We ran HSE06 on BaPdSnSi2 [I4mm] and found that its density of states within about 0.2 eV of the Fermi level is 0.309 states/eV per atom.
When KInGe [P-6m2] is calculated with r2SCAN+rVV10, the density of states within about 0.2 eV of the Fermi level is 0.069 states/eV per atom.
When InAl2PAs2 [Immm] is calculated with PBEsol, the density of states within about 0.2 eV of the Fermi level is 0.372 states/eV per atom, the shear modulus (Hill average) is 41.63 GPa, the Young's modulus (Hill average) is 107.9 GPa, the Poisson's ratio (Hill average) is 0.296, the longitudinal speed of sound in a polycrystal is 5.283 km/s and the transverse speed of sound in a polycrystal is 2.843 km/s.
When NiCuAl2 [Cm] is calculated with r²SCAN, the density of states within about 0.2 eV of the Fermi level is 0.223 states/eV per atom, the mean Fermi velocity is 8.611 10⁵ m/s, the Drude plasma energy (mean over directions) is 6.224 eV and the resistivity times mean free path, ρλ (mean over directions) is 12.11 10⁻¹⁶ Ω m².
When Cu2TeS [Cmc21] is calculated with r²SCAN, the density of states within about 0.2 eV of the Fermi level is 0.221 states/eV per atom, the shear modulus (Hill average) is 13.26 GPa, the Young's modulus (Hill average) is 35.97 GPa, the Poisson's ratio (Hill average) is 0.356, the longitudinal speed of sound in a polycrystal is 3.213 km/s and the transverse speed of sound in a polycrystal is 1.519 km/s.
We ran HISS+SOC on SrPdAu4 [P-6m2] and found that its density of states within about 0.2 eV of the Fermi level is 0.247 states/eV per atom.
When Nb2Ru [I4/mcm] (with the lattice vectors of Nb2Fe) is calculated with r²SCAN, the density of states within about 0.2 eV of the Fermi level is 0.946 states/eV per atom.
When Fe6AlGe [P4/mmm] is calculated with PBEsol, the density of states within about 0.2 eV of the Fermi level is 0.552 states/eV per atom, the spin polarisation near the Fermi level is -53.36 %, the shear modulus (Hill average) is 79.31 GPa, the Young's modulus (Hill average) is 210.2 GPa, the elastic constant C11 is 245.1 GPa and the elastic constant C12 is 179.2 GPa.
We ran LDA on TiRu5Si4 [P4/mmm] and found that its density of states within about 0.2 eV of the Fermi level is 0.287 states/eV per atom.
When Fe2Co3Pd [P4mm] (with the lattice vectors of Fe2Co3Ni) is calculated with HSE06 (remark: doubtful: the cell isn't fully relaxed), the density of states within about 0.2 eV of the Fermi level is 0.378 states/eV per atom, the spin polarisation near the Fermi level is -39.28 % and the largest spin moment on one atom is 3.240 μB.
When MgTaIr2 [I4/mmm] is calculated with OFR2, the density of states within about 0.2 eV of the Fermi level is 0.237 states/eV per atom and the mean Fermi velocity is 7.583 10⁵ m/s.
We ran AM05 on B2 PtAl [Pm-3m] and found that its density of states within about 0.2 eV of the Fermi level is 0.329 states/eV per atom and its mean Fermi velocity is 10.20 10⁵ m/s.
We ran PBEsol on NiPd2In3 [P-3m1] (on the lattice of Pd2PtIn3) and found that its density of states within about 0.2 eV of the Fermi level is 0.425 states/eV per atom.
When Ti5Ga [Cmmm] (uniaxially strained by +1% along [001]) is calculated with r²SCAN, the density of states within about 0.2 eV of the Fermi level is 1.203 states/eV per atom.
When Zr2As [I4/mmm] (with the lattice vectors of Ti2As) is calculated with rev-vdW-DF2, the density of states within about 0.2 eV of the Fermi level is 0.478 states/eV per atom.
We ran r2SCAN-L on LaCo2Ga2B [P4/mmm] and found that its density of states within about 0.2 eV of the Fermi level is 0.448 states/eV per atom, its spin polarisation near the Fermi level is 42.14 % and its largest spin moment on one atom is 0.758 μB.